DFT results

Task: estimate the r2SCAN result for a Zn atom (bonded to 3 O and 1 H; to 3 O without the defect; 1.83 Å from the defect) at interstitial H (charge -1; as H on metal; nearest metals Ga at 1.7 Å, Zn at 1.8 Å, Ga at 3.1 Å, In at 3.4 Å and In at 3.5 Å) in amorphous InGaZnO4 of low density (4.75 g/cm³) (remark: not checked against measurements; a learned potential made the glass; usually not the lowest form at this charge; without the cell's charged background, about 0.2 eV higher per unit of positive charge; with the core hole its sign may differ).
Answer: initial-state Zn 1s core-level binding energy shift relative to the Zn average in the defect-free film 0.54 eV and change in the atom's initial-state Zn 1s binding energy on introducing the defect -0.45 eV

Q: What does HSE06-D3(BJ)//r2SCAN+rVV10 with a CCSD(T) cluster correction give for the etch step H2O2(g) → H2O (near the surface, with no covalent bond to it) + O (on its neighbour Si and a further Si), with the surface's Si-Si parted (the first reaction of H2O2 near the Si-Si back bond of (*Si)2(*SiH)SiH) on H-terminated Si(100)-(2×1), one H per dimer atom (1.18 nm² cell) (remark: r2SCAN+rVV10 missed its lab check on barriers; another bond may react more easily)?
A: The barrier height measured from the adsorbed state is 1.10 eV, the energy of the TS referenced to the separated reactants is 0.85 eV, the reverse reaction barrier is 5.91 eV and the overall activation barrier (maximum energy increase from any state to a subsequent one) is 1.10 eV.

Q: What does LC-ωPBE-D3(BJ)/SMD//B3LYP-D4 give for OH⁻ attack on a Ga(OH)2(H2O)-PH2 cluster representing GaP with Ga–P bond rupture in aqueous medium (2 further explicit waters, etchant at 1 mol/L, hydrolysis) (remark: this method missed its lab check; the change with temperature is unreliable; the metal has fewer neighbors than in many solids, so may react far more easily than its film; the metal may hold too few waters; ωB97M-V's barriers on metals are below measured ones)?
A: The decadic logarithm of the Eyring–Polanyi rate per bond in s⁻¹ at 80 °C with etchant at 1 mol dm⁻³ is -1.9.

Q: What does r2SCAN+rVV10 give for the reaction SiH3Cl(g) → SiH3* + Cl* (dissociative adsorption) at two bonded surface atoms (bare Ge and bare Ge) on H-covered Ge(110) surface, apart from the reacting sites (1.36 nm² cell) (remark: this method missed its lab check on barriers)?
A: The ΔE‡ (from the adsorbed state) is 0.46 eV, the apparent barrier referenced to separated reactants is 0.09 eV, the Ea,rev is 1.69 eV and the effective energy barrier (largest climb from any state to any later state on the path) is 0.46 eV.

Q: What does binary-encounter-Bethe (BEB) theory on Hartree-Fock orbitals with an ωB97M-V threshold give for gaseous Li(allyl) (name: (allyl)lithium) (remark: not checked against measurements)?
A: The electron-impact TICS at 8 eV is 0.411 Å², the electron-impact TICS at 10 eV is 1.14 Å², the electron-impact TICS at 12 eV is 1.80 Å², the electron-impact TICS at 15 eV is 3.02 Å², the electron-impact TICS at 20 eV is 5.13 Å² and the electron-impact TICS at 30 eV is 7.94 Å².

Task: estimate the PBEsol on r2SCAN+rVV10 geometries result for Ba_Pb substitutional defect at the 180° DW on (100) in tetragonal PbTiO3 (with a and b clamped to SrTiO3, charge 0, defect at (0, 0, 0) of the non-polar parent's cell, one defect per 65 Å² of wall) (remark: not checked against measurements).
Answer: domain-wall binding energy of the defect (positive = bound) 0.152 eV and absolute difference in defect energy between the two domains 0.001 eV

Q: What does HSE06 on r2SCAN geometries give for an O atom (bonded to 3 In and 1 Zn; 2.64 Å from the defect) at an O vacancy holding one H (charge +1; as H on metal; the missing O was bonded to 3 In and 1 Ga; nearest metals Ga at 1.8 Å, In at 2.4 Å, In at 2.5 Å, In at 2.5 Å and Ga at 3.6 Å) in amorphous indium gallium zinc oxide with an atomic ratio of In:Ga:Zn = 2:1:2 (remark: such values missed their lab check; a learned potential made the glass)?
A: The C_Q(¹⁷O) is -1.91 MHz.

Task: estimate the ωB97M-V//PBE0-D3(BJ) result for the gas-phase reaction Sn(NMe2)(OiPr)3 → Sn(OiPr)3 + NMe2 (remark: not checked against measurements).
Answer: BDE at 298 K 248.1 kJ mol⁻¹, G(products) − G(reactants) at 298 K and 1 bar 192 kJ mol⁻¹, G(products) − G(reactants) at 500 K and 1 bar 152 kJ mol⁻¹ and G(products) − G(reactants) at 700 K and 1 bar 114 kJ mol⁻¹